Relaxed structures from a DFT study of P on As's site at the As core of the Lomer edge dislocation in GaAs (F-43m)

They can include metastable forms and reference structures, such as a clean host or a free molecule. Learned potentials proposed many of the starting structures, and made any amorphous part.

The defect in the dipole's cell (As279Ga280P, charge -2), relaxed in r2SCAN:
560
Lattice="19.9079 -20.1493 -2.0116 19.9108 20.1493 1.9971 0 0 16.0337" pbc="T T T"
Ga 19.941 -18 -0.009
As 22.04 -16.565 -0.011
As 18.076 -16.492 -0.007
Ga 24.435 -12.289 -0.011
Ga 20.452 -12.24 -0.007
Ga 16.548 -12.141 -0.008
Ga 12.632 -11.984 -0.005
As 26.511 -10.896 -0.012
As 18.535 -10.752 -0.008
As 22.463 -10.806 -0.008
As 10.615 -10.678 -0.004
As 14.638 -10.68 -0.006
Ga 8.631 -6.676 -0.003
Ga 12.6 -6.675 -0.005
Ga 16.502 -6.564 -0.006
Ga 20.378 -6.473 -0.008
Ga 24.396 -6.465 -0.01
Ga 28.488 -6.394 -0.011
Ga 32.563 -6.394 -0.012
As 10.615 -5.364 -0.004
As 6.725 -5.224 -0.003
As 14.506 -5.225 -0.005
As 18.36 -5.038 -0.007
As 22.328 -5.026 -0.009
As 26.372 -4.978 -0.007
As 34.678 -4.977 -0.015
As 30.525 -4.876 -0.012
Ga 9.399 -1.239 -0.004
Ga 11.834 -1.239 -0.004
Ga 5.55 -0.822 -0.002
Ga 15.682 -0.822 -0.006
Ga 1.536 -0.738 0
Ga 19.696 -0.739 -0.008
Ga 23.738 -0.696 -0.006
Ga 37.313 -0.694 -0.016
Ga 27.797 -0.618 -0.006
Ga 33.252 -0.618 -0.007
As 19.55 -19.401 1.995
Ga 18.305 -15.083 1.997
Ga 22.258 -15.142 1.994
As 20.338 -13.66 1.997
As 24.346 -13.742 1.993
As 16.479 -13.517 1.997
Ga 18.536 -9.358 1.997
Ga 22.468 -9.36 1.996
Ga 26.507 -9.405 1.992
Ga 10.615 -9.334 1.998
Ga 14.627 -9.335 1.999
As 8.605 -8.018 2.001
As 12.624 -8.018 1.999
As 16.579 -7.934 1.999
As 20.477 -7.898 1.996
As 24.476 -7.927 1.995
As 28.508 -7.892 1.993
Ga 10.616 -4.031 2
Ga 6.842 -3.863 2.002
Ga 14.39 -3.863 1.999
Ga 18.167 -3.623 1.998
Ga 22.141 -3.592 1.995
Ga 26.238 -3.516 1.996
Ga 34.812 -3.515 1.989
Ga 30.525 -3.372 1.993
As 8.791 -2.514 2
As 12.44 -2.515 2
As 5.117 -2.215 2.002
As 16.114 -2.215 1.999
As 20.054 -2.145 1.996
As 24.067 -2.118 1.998
As 36.984 -2.116 1.988
As 28.224 -2.01 1.993
As 32.825 -2.01 1.992
Ga 8.182 1.908 2.001
Ga 13.051 1.908 1.999
Ga 4.051 2.1 2.003
Ga 17.182 2.1 1.997
Ga 21.201 2.148 1.998
Ga 25.121 2.215 1.994
Ga 35.93 2.215 1.991
Ga 28.824 2.713 1.997
Ga 32.226 2.713 1.989
As 10.616 3.101 2
As 6.24 3.466 2.002
As 14.993 3.466 1.999
As 19.102 3.583 1.999
As 23.065 3.656 1.996
As 26.778 3.935 1.996
As 34.272 3.935 1.99
P 30.525 4.246 1.993
Ga 8.602 7.713 2
Ga 12.632 7.713 2
Ga 16.707 7.86 2
Ga 20.69 7.91 1.996
Ga 24.592 8.008 1.996
Ga 28.509 8.165 1.994
As 10.617 9.234 2
As 14.631 9.253 2.001
As 18.678 9.343 1.997
As 22.605 9.398 1.997
As 26.502 9.469 1.995
Ga 24.64 13.586 1.995
Ga 16.747 13.685 1.999
Ga 20.763 13.677 1.997
As 18.814 15.124 1.998
As 22.782 15.111 1.996
Ga 30.526 5.522 3.933
Ga 19.947 -18 3.999
As 22.044 -16.565 3.998
As 18.086 -16.491 4.002
Ga 24.435 -12.289 3.997
Ga 20.451 -12.24 4.001
Ga 16.547 -12.142 4.001
Ga 12.621 -11.996 3.994
As 26.511 -10.896 3.996
As 18.534 -10.752 4.001
As 22.462 -10.806 4
As 10.615 -10.677 4.002
As 14.63 -10.689 3.997
Ga 8.632 -6.676 4.005
Ga 12.599 -6.676 4.003
Ga 16.502 -6.564 4.003
Ga 20.379 -6.473 4.001
Ga 24.396 -6.464 3.999
Ga 28.488 -6.394 3.997
Ga 32.563 -6.394 3.996
As 10.615 -5.364 4.004
As 6.726 -5.225 4.005
As 14.505 -5.226 4.003
As 18.36 -5.038 4.002
As 22.328 -5.026 3.999
As 26.373 -4.978 4.001
As 34.678 -4.977 3.993
As 30.525 -4.877 3.997
Ga 9.399 -1.239 4.005
Ga 11.834 -1.239 4.005
Ga 5.549 -0.822 4.006
Ga 15.683 -0.822 4.003
Ga 1.535 -0.739 4.008
Ga 19.697 -0.739 4.001
Ga 23.739 -0.696 4.002
Ga 37.313 -0.695 3.992
Ga 27.798 -0.619 3.993
Ga 33.251 -0.618 3.992
As 7.748 0.526 4.006
As 13.484 0.526 4.004
As 3.676 0.697 4.008
As 17.556 0.697 4.001
As 21.591 0.747 4.003
As 25.613 0.84 4
As 35.439 0.841 3.997
As 29.282 1.347 3.993
As 31.768 1.348 3.987
Ga 10.617 4.628 4.004
Ga 6.404 4.909 4.006
Ga 14.829 4.908 4.003
Ga 18.884 5.007 4.003
Ga 22.836 5.066 3.999
Ga 26.676 5.304 4
Ga 34.375 5.304 3.994
As 8.584 6.207 4.005
As 12.65 6.207 4.004
As 16.795 6.406 4.004
As 20.803 6.489 4
As 24.661 6.633 4.001
As 28.529 6.817 3.987
As 32.522 6.817 3.985
Ga 10.617 10.742 4.004
Ga 14.636 10.743 4.005
Ga 18.674 10.789 4.001
Ga 22.606 10.792 4.001
Ga 26.514 10.814 4
As 16.666 12.223 4.002
As 24.562 12.216 4
As 12.635 12.257 4.004
As 20.664 12.251 4.001
Ga 22.975 16.526 4
Ga 19.002 16.558 4.002
As 21.089 18.005 4.001
As 19.552 -19.401 6.003
Ga 18.307 -15.082 6.006
Ga 22.26 -15.142 6.002
As 20.34 -13.659 6.006
As 24.347 -13.741 6.002
As 16.478 -13.518 6.005
Ga 18.535 -9.358 6.005
Ga 22.467 -9.36 6.004
Ga 26.507 -9.405 6.001
Ga 10.615 -9.336 6.008
Ga 14.624 -9.341 6.003
As 8.606 -8.02 6.009
As 12.624 -8.02 6.007
As 16.577 -7.938 6.005
As 20.476 -7.898 6.005
As 24.476 -7.927 6.003
As 28.508 -7.892 6.001
Ga 10.616 -4.032 6.009
Ga 6.843 -3.863 6.01
Ga 14.39 -3.863 6.008
Ga 18.167 -3.624 6.006
Ga 22.141 -3.592 6.003
Ga 26.239 -3.514 6.003
Ga 34.811 -3.513 5.996
Ga 30.525 -3.369 6
As 8.791 -2.514 6.009
As 12.44 -2.516 6.009
As 5.118 -2.215 6.011
As 16.114 -2.215 6.007
As 20.053 -2.145 6.005
As 24.067 -2.117 6.006
As 36.984 -2.116 5.996
As 28.225 -2.005 5.998
As 32.824 -2.005 5.997
Ga 8.183 1.908 6.01
Ga 13.05 1.908 6.008
Ga 4.054 2.1 6.012
Ga 17.179 2.1 6.005
Ga 21.194 2.148 6.007
Ga 25.107 2.216 6.004
Ga 35.944 2.216 6.001
Ga 28.792 2.673 6.005
Ga 32.258 2.673 5.998
As 10.616 3.101 6.009
As 6.242 3.466 6.01
As 14.991 3.466 6.007
As 19.098 3.584 6.008
As 23.055 3.658 6.004
As 26.767 3.93 6.003
As 34.283 3.93 5.998
As 30.525 4.274 5.981
Ga 8.602 7.713 6.009
Ga 12.632 7.713 6.008
Ga 16.707 7.86 6.008
Ga 20.691 7.91 6.004
Ga 24.593 8.008 6.005
Ga 28.519 8.153 5.993
As 10.617 9.234 6.008
As 14.631 9.253 6.009
As 18.679 9.343 6.005
As 22.607 9.398 6.005
As 26.51 9.46 5.998
Ga 24.64 13.586 6.004
Ga 16.747 13.685 6.007
Ga 20.763 13.677 6.005
As 18.814 15.124 6.006
As 22.782 15.111 6.004
Ga 19.948 -18 8.007
As 22.045 -16.565 8.006
As 18.087 -16.491 8.01
Ga 24.436 -12.288 8.006
Ga 20.452 -12.239 8.01
Ga 16.548 -12.142 8.01
Ga 12.63 -11.986 8.012
As 26.512 -10.895 8.005
As 18.535 -10.752 8.009
As 22.463 -10.805 8.009
As 10.615 -10.677 8.013
As 14.637 -10.682 8.011
Ga 8.631 -6.678 8.014
Ga 12.599 -6.678 8.012
Ga 16.499 -6.568 8.011
Ga 20.378 -6.473 8.009
Ga 24.396 -6.464 8.007
Ga 28.488 -6.393 8.006
Ga 32.563 -6.394 8.004
As 10.615 -5.366 8.013
As 6.726 -5.226 8.014
As 14.505 -5.227 8.011
As 18.358 -5.041 8.01
As 22.328 -5.025 8.008
As 26.373 -4.976 8.008
As 34.678 -4.975 8
As 30.525 -4.875 8.004
Ga 9.399 -1.239 8.013
Ga 11.834 -1.24 8.013
Ga 5.55 -0.822 8.015
Ga 15.681 -0.822 8.011
Ga 1.537 -0.738 8.016
Ga 19.696 -0.739 8.009
Ga 23.737 -0.696 8.011
Ga 37.315 -0.694 8.001
Ga 27.794 -0.626 8.005
Ga 33.254 -0.625 8.005
As 7.749 0.527 8.014
As 13.483 0.527 8.012
As 3.677 0.697 8.016
As 17.555 0.697 8.009
As 21.589 0.747 8.011
As 25.611 0.84 8.007
As 35.441 0.841 8.004
As 29.28 1.335 8.008
As 31.769 1.336 8.002
Ga 10.617 4.628 8.013
Ga 6.405 4.909 8.014
Ga 14.828 4.909 8.011
Ga 18.882 5.007 8.012
Ga 22.834 5.067 8.008
Ga 26.676 5.3 8.008
Ga 34.375 5.3 8.003
Ga 30.526 5.566 7.996
As 8.584 6.207 8.013
As 12.649 6.208 8.012
As 16.795 6.407 8.013
As 20.801 6.49 8.009
As 24.662 6.631 8.009
As 28.517 6.831 8.005
As 32.535 6.831 8.004
Ga 10.617 10.742 8.013
Ga 14.636 10.744 8.013
Ga 18.674 10.789 8.009
Ga 22.606 10.791 8.009
Ga 26.517 10.808 8.003
As 16.666 12.222 8.011
As 24.565 12.212 8.006
As 12.635 12.257 8.013
As 20.665 12.251 8.009
Ga 22.976 16.525 8.009
Ga 19.002 16.558 8.011
As 21.089 18.004 8.01
As 19.552 -19.401 10.011
Ga 18.307 -15.082 10.014
Ga 22.26 -15.142 10.011
As 20.34 -13.659 10.014
As 24.347 -13.741 10.01
As 16.478 -13.518 10.014
Ga 18.536 -9.358 10.013
Ga 22.468 -9.359 10.013
Ga 26.507 -9.405 10.009
Ga 10.615 -9.336 10.018
Ga 14.624 -9.341 10.019
As 8.606 -8.02 10.019
As 12.624 -8.019 10.017
As 16.577 -7.938 10.017
As 20.477 -7.898 10.013
As 24.476 -7.926 10.012
As 28.508 -7.891 10.01
Ga 10.616 -4.032 10.016
Ga 6.843 -3.863 10.018
Ga 14.39 -3.864 10.016
Ga 18.167 -3.624 10.014
Ga 22.14 -3.592 10.012
Ga 26.238 -3.516 10.013
Ga 34.812 -3.515 10.006
Ga 30.525 -3.372 10.01
As 8.791 -2.515 10.016
As 12.44 -2.516 10.017
As 5.118 -2.215 10.019
As 16.113 -2.215 10.015
As 20.052 -2.145 10.013
As 24.066 -2.118 10.015
As 36.985 -2.116 10.005
As 28.223 -2.01 10.01
As 32.826 -2.01 10.009
Ga 8.184 1.908 10.018
Ga 13.049 1.908 10.016
Ga 4.055 2.1 10.02
Ga 17.178 2.1 10.014
Ga 21.193 2.148 10.015
Ga 25.106 2.215 10.012
Ga 35.946 2.215 10.008
Ga 28.791 2.672 10.013
Ga 32.26 2.672 10.007
As 10.617 3.101 10.017
As 6.243 3.466 10.019
As 14.99 3.466 10.015
As 19.097 3.584 10.016
As 23.054 3.658 10.012
As 26.767 3.929 10.013
As 34.284 3.929 10.007
As 30.526 4.271 10.01
Ga 8.603 7.713 10.017
Ga 12.632 7.713 10.017
Ga 16.706 7.86 10.017
Ga 20.689 7.91 10.013
Ga 24.593 8.007 10.014
Ga 28.512 8.163 10.011
As 10.617 9.235 10.017
As 14.631 9.254 10.018
As 18.678 9.344 10.014
As 22.606 9.397 10.013
As 26.504 9.467 10.012
Ga 24.643 13.581 10.012
Ga 16.747 13.686 10.015
Ga 20.764 13.677 10.014
As 18.814 15.124 10.015
As 22.784 15.109 10.012
Ga 19.948 -18 12.015
As 22.044 -16.565 12.014
As 18.086 -16.491 12.018
Ga 24.435 -12.289 12.014
Ga 20.451 -12.24 12.018
Ga 16.547 -12.142 12.018
Ga 12.622 -11.996 12.029
As 26.511 -10.895 12.013
As 18.534 -10.752 12.018
As 22.463 -10.806 12.017
As 10.615 -10.677 12.023
As 14.63 -10.689 12.024
Ga 8.632 -6.676 12.022
Ga 12.599 -6.676 12.02
Ga 16.502 -6.564 12.019
Ga 20.379 -6.472 12.017
Ga 24.396 -6.464 12.016
Ga 28.488 -6.393 12.015
Ga 32.563 -6.393 12.014
As 10.615 -5.364 12.021
As 6.726 -5.225 12.022
As 14.505 -5.225 12.02
As 18.36 -5.038 12.018
As 22.328 -5.025 12.016
As 26.373 -4.976 12.019
As 34.677 -4.975 12.011
As 30.525 -4.875 12.015
Ga 9.399 -1.239 12.021
Ga 11.834 -1.24 12.021
Ga 5.551 -0.822 12.023
Ga 15.681 -0.822 12.019
Ga 1.537 -0.739 12.025
Ga 19.695 -0.739 12.017
Ga 23.737 -0.696 12.019
Ga 37.315 -0.695 12.009
Ga 27.794 -0.625 12.014
Ga 33.255 -0.625 12.014
As 7.75 0.527 12.022
As 13.482 0.527 12.02
As 3.678 0.697 12.024
As 17.554 0.697 12.017
As 21.589 0.747 12.019
As 25.61 0.84 12.015
As 35.442 0.84 12.012
As 29.28 1.335 12.017
As 31.77 1.336 12.012
Ga 10.617 4.628 12.021
Ga 6.405 4.909 12.023
Ga 14.828 4.909 12.02
Ga 18.882 5.007 12.02
Ga 22.834 5.066 12.017
Ga 26.677 5.299 12.018
Ga 34.375 5.3 12.012
Ga 30.526 5.565 12.023
As 8.584 6.207 12.022
As 12.649 6.208 12.021
As 16.794 6.407 12.021
As 20.801 6.49 12.017
As 24.662 6.631 12.018
As 28.517 6.83 12.016
As 32.535 6.83 12.015
Ga 10.617 10.743 12.021
Ga 14.635 10.744 12.022
Ga 18.674 10.79 12.018
Ga 22.606 10.791 12.018
Ga 26.517 10.808 12.02
As 16.666 12.224 12.019
As 24.565 12.212 12.018
As 12.635 12.258 12.021
As 20.665 12.251 12.018
Ga 22.976 16.525 12.016
Ga 19.003 16.558 12.019
As 21.09 18.004 12.017
As 19.55 -19.401 14.019
Ga 18.305 -15.083 14.023
Ga 22.259 -15.142 14.019
As 20.339 -13.66 14.022
As 24.346 -13.742 14.018
As 16.479 -13.517 14.022
Ga 18.536 -9.358 14.022
Ga 22.468 -9.36 14.021
Ga 26.507 -9.405 14.018
Ga 10.615 -9.334 14.027
Ga 14.627 -9.335 14.023
As 8.606 -8.018 14.027
As 12.624 -8.018 14.025
As 16.579 -7.934 14.023
As 20.477 -7.898 14.022
As 24.476 -7.927 14.02
As 28.508 -7.892 14.018
Ga 10.615 -4.031 14.025
Ga 6.842 -3.863 14.026
Ga 14.39 -3.863 14.024
Ga 18.167 -3.623 14.023
Ga 22.14 -3.592 14.02
Ga 26.239 -3.514 14.024
Ga 34.811 -3.513 14.017
Ga 30.525 -3.369 14.019
As 8.791 -2.514 14.025
As 12.44 -2.515 14.025
As 5.118 -2.215 14.027
As 16.114 -2.215 14.024
As 20.053 -2.145 14.022
As 24.067 -2.117 14.024
As 36.984 -2.115 14.013
As 28.224 -2.005 14.022
As 32.824 -2.005 14.021
Ga 8.184 1.908 14.026
Ga 13.049 1.908 14.024
Ga 4.055 2.1 14.029
Ga 17.178 2.1 14.022
Ga 21.193 2.147 14.023
Ga 25.107 2.216 14.019
Ga 35.945 2.216 14.016
Ga 28.793 2.672 14.022
Ga 32.259 2.673 14.015
As 10.616 3.101 14.025
As 6.242 3.466 14.027
As 14.991 3.466 14.024
As 19.097 3.583 14.025
As 23.054 3.657 14.02
As 26.768 3.929 14.022
As 34.284 3.93 14.016
As 30.526 4.273 14.039
Ga 8.602 7.713 14.026
Ga 12.632 7.713 14.025
Ga 16.707 7.86 14.025
Ga 20.69 7.91 14.022
Ga 24.594 8.007 14.021
Ga 28.52 8.153 14.028
As 10.617 9.235 14.025
As 14.631 9.253 14.026
As 18.679 9.343 14.022
As 22.607 9.398 14.022
As 26.511 9.459 14.025
Ga 24.64 13.586 14.02
Ga 16.746 13.686 14.024
Ga 20.763 13.677 14.022
As 18.814 15.125 14.023
As 22.782 15.111 14.021
As 7.749 0.527 16.03
As 13.483 0.527 16.028
As 3.676 0.697 16.033
As 17.555 0.697 16.026
As 21.591 0.747 16.028
As 25.612 0.84 16.023
As 35.44 0.841 16.02
As 29.282 1.347 16.034
As 31.768 1.347 16.027
Ga 10.617 4.628 16.03
Ga 6.405 4.909 16.031
Ga 14.829 4.908 16.028
Ga 18.883 5.006 16.029
Ga 22.836 5.065 16.025
Ga 26.676 5.303 16.025
Ga 34.375 5.304 16.019
As 8.584 6.207 16.03
As 12.65 6.207 16.029
As 16.795 6.406 16.029
As 20.802 6.489 16.026
As 24.661 6.632 16.026
As 28.529 6.816 16.035
As 32.522 6.817 16.033
Ga 10.617 10.742 16.03
Ga 14.636 10.744 16.03
Ga 18.674 10.79 16.026
Ga 22.606 10.792 16.026
Ga 26.514 10.813 16.024
As 16.666 12.223 16.028
As 24.562 12.215 16.024
As 12.635 12.257 16.029
As 20.664 12.251 16.026
Ga 22.975 16.526 16.025
Ga 19.002 16.558 16.028
As 21.089 18.005 16.026
Ga 30.526 5.522 16.086
